| formula | space group | system | functional | remark | result |
|---|---|---|---|---|---|
| Pd adsorbed on free-standing single-layer GaS | - | - | HSE06 hybrid DFT | such sites, shapes and spins missed their lab check | total magnetic moment (spin only) in charge state +1 1 μ_B; d(Pd–S) to the nearest neighbour at q = +1 2.41 angstrom; Pd height above the top atomic layer in charge state +1 1.65 angstrom; Bader charge on Pd (q = +1) 0.45 e; total magnetic moment (spin only) in charge state 0 0.0 μ_B; d(Pd–S) to the nearest neighbour at q = 0 2.34 angstrom |
| SiH3(NEt2) adsorbed on Si(111), with one H on each top Si atom | - | coverage 0.87 per nm², intact | r2SCAN+rVV10 | - | closest-contact distance between adsorbate Si and surface H atoms not bonded to each other 2.97 angstrom |
| Q³ α-cristobalite SiO$_2$(101) surface (4.9 SiOH nm⁻²) | - | band of the bend of OH bonded to Si (mixed with the Si-O stretch of OH bonded to Si; motion of the slab's own bonds; the higher in wavenumber of 2 such; 2 modes per cell) at the reacting site before the step O-SiMe3* + AlMe3 → O-AlMe2* + SiMe4 (earlier: SiMe3(NMe2) binds at O-H and loses NMe2 as HNMe2), cell area 1.6 nm² | r2SCAN+rVV10 | such values missed their lab check in r2SCAN+rVV10 | intensity-weighted average harmonic wavenumber 976 1/cm |
| AlN(0001) with 0.75 F per top-layer Al atom | - | surface Al atom (bonded to 3 N and F; 1.8 Å below the adsorbate-free surface's top heavy atom) beside intact adsorbed WF6, at a coverage of 1.00/nm² | PBEsol ΔSCF on r2SCAN+rVV10 geometries | its lab check passed, but had no case like this; the slab has an unscreened polarization field; the slab's own field lowers the top's lines by roughly 0.55 eV against the substrate's; its calibration, in a metal, may not carry over; a bond of the surface opens | Al 2p3/2 binding energy (referenced to the vacuum level of the adsorbate-free surface, calibrated to one measured line) 80.72 eV |
| Sb adsorbed on free-standing single-layer GaSe | - | - | r2SCAN+rVV10+SOC | the same atoms are lower as another defect; such values missed their lab check | trap level E$_t$ − E$_v$ (0/-) 2.52 eV; trap depth E$_c$ − E$_t$ (0/-) 0.05 eV; (0/-1) transition level referenced to vacuum -3.54 eV |
| reaction ZrCp2Cl2* + H* → ZrCp2Cl* + HCl* on Si-terminated ZrSi2(021) (axes c < a < b) | - | - | r2SCAN+rVV10//rev-vdW-DF2 | this method puts whole depositions too far uphill | ΔE$_{rxn}$ (species adsorbed separately) 1.76 eV |
| titanium aluminide | P4/mmm, no. 123 | L1_0 structure, uniaxial strain normal to (001), lateral lattice fixed | r2SCAN meta-GGA | run without spin, though a magnetic state lies lower at the highest stress | lowest phonon frequency at 3% tensile strain (small-supercell wavevectors, translational modes excluded, negative if imaginary) 2.42 THz |
| In-Ga-Zn oxide (amorphous, 1:4:1 metal atomic ratio) | - | Ga atom (bonded to 5 O; 2.74 Å from the defect) at interstitial H (charge -1; as a hydroxyl; nearest metals Ga at 2.3 Å, Ga at 2.5 Å, Ga at 2.5 Å, Ga at 2.6 Å and Ga at 2.7 Å) | r2SCAN meta-GGA | such values missed their lab check; a learned potential made the glass; it may ionize in a larger cell; metals trap two of the electrons, and in HSE06 such forms are almost never as stable as charge +1 | ⁷¹Ga quadrupolar coupling constant C_Q -12.0 MHz; asymmetry parameter of the nuclear quadrupole interaction 0.60 |
| clean ($\bar{1}$11) surface of ZrO$_2$ in the monoclinic phase | - | band of the rock of CH3 bonded to N (mixed with the antisymmetric N-C stretch of CH3 bonded to N; the 3rd highest in wavenumber of 3 such; one mode per cell) at the reacting site after the step SiMe3(NMe2) → SiMe3* + NMe2*, cell area 1.3 nm² | GGA-PBEsol | not checked against measurements; the product may have lower forms | integrated IR absorption intensity per cell, polarised along the surface normal 0.2 km/mol |
| In-Ga-Zn oxide (amorphous, 3:2:1 metal atomic ratio) | - | 102 O atoms, pristine, quenched model 4 | r2SCAN with semicore states | such values missed their lab check; a learned potential made the glass | avg. ¹⁷O QCC magnitude (C_Q, all sites) 3.73 MHz; magnitude of the ¹⁷O quadrupole coupling constant C_Q averaged over the 46 atoms with 3 metal nearest neighbors 4.80 MHz; magnitude of the ¹⁷O quadrupole coupling constant C_Q averaged over the 55 atoms with 4 metal nearest neighbors 2.85 MHz |
| gaseous ZnEt2(SMe2) | - | name: (dimethyl sulfide)diethylzinc | binary-encounter-Bethe (BEB) theory on G0W0 levels//ωB97X-D3(BJ) | not checked against measurements | k$_{iz}$ (Maxwellian, T$_e$ = 2 eV) 8.8e-16 m³/s; k$_{iz}$ (Maxwellian, T$_e$ = 3 eV) 6.2e-15 m³/s; k$_{iz}$ (Maxwellian, T$_e$ = 5 eV) 3.7e-14 m³/s; k$_{iz}$ (Maxwellian, T$_e$ = 10 eV) 1.8e-13 m³/s |
| clean Ru(0001) | - | C atom (bonded to 3 H and Si; one of 3 alike) of intact adsorbed SiMe3(OMe), at a coverage of 0.99/nm² | PBEsol ΔSCF on r2SCAN+rVV10 geometries | not checked against measurements; the hole is probably overscreened in this small cell; a charge-transfer final state, so the main line may lie higher | core-level C 1s binding-energy shift (relative to C bonded to 3 H and Si in gaseous SiMe3(OMe), after adding the adsorbate-free surface's work function) 0.32 eV |
| In-Ga-Zn oxide (amorphous, 1:3:2 metal atomic ratio) | - | Zn atom (bonded to 3 O; to 4 O without the defect; 1.77 Å from the defect) at an O vacancy (charge 0; the missing O was bonded to 1 In and 2 Zn; nearest metals Zn at 1.8 Å, In at 1.8 Å, Zn at 1.8 Å, In at 3.4 Å and In at 3.4 Å) | r2SCAN meta-GGA | not checked against measurements; a learned potential made the glass; with the core hole its sign may differ | initial-state Zn 1s core-level binding energy shift relative to the Zn average in the defect-free film 0.73 eV; initial-state Zn 1s core-level binding energy shift relative to the same atom in the defect-free structure 0.87 eV |
| Co(tmeda)Cl2 adsorbed on Si-terminated CoSi2(111) precovered with 8.1 H per nm² | - | 1.49 nm² cell, tmeda: tetramethylethylenediamine | r2SCAN+rVV10//rev-vdW-DF2 | the same calculation in rev-vdW-DF2 missed its lab check on clean surfaces; an adsorbed state may be short-lived; it may split as it lands; the layer has a lower arrangement that the search missed | adsorption energy ΔE$_{ads}$ (exothermic negative) -2.17 eV |
| dinickel silicide | Pnma, no. 62 | isolated [010] wire in vacuum, 1.05 nm in diameter,, 30-atom Ni$_{20}$Si$_{10}$ repeat unit, axial transport at 300 K, atomic-sphere projection | r2SCAN meta-GGA | magnetic here, unlike the bulk, perhaps spuriously; functionals differ widely on its moments; its moments gain little, and may vanish with more k-points | ballistic conductance fraction at undercoordinated sites 67.0 % |
| β-Ga2O3 | C2/m | S on O's site next to a vacancy of Ga, on the Ga site with 4 O neighbours at a mean 1.84 Å and the O site with 3 Ga neighbours at a mean 1.87 Å, net spin 0 μB at charge +1 and 1 μB at charge 0 | r2SCAN meta-GGA | one charge is never the lowest (negative U); the same atoms are lower as another defect; it has rearranged away from the named sites; the host also self-traps holes; from an extrapolated curve; such barriers missed their lab check, and real ones can be far lower | activation barrier for capture of a hole at charge 0, Marcus model 0.03 eV |